Simulation summary

1. Ag1 C1 N1 O1 (No. 6), Pm order with 0% unlike pairs: LDA (remark: doubtful: it includes the strain energy of another functional's geometry) total energy with respect to the P21/m-ordered phase 268.8 meV/atom